{"compound": "Ag₄NiO", "space_group": "R3m", "method": "r²SCAN", "bulk modulus [GPa]": 103}
{"compound": "Zn₂O₂H₂", "space_group": "Pmn2₁", "method": "r²SCAN", "bulk modulus [GPa]": 52}